Simulation summary

tetragonal AcCdPO [P4/nmm, tetragonal] by HSE06 → computed band gap 2.00 eV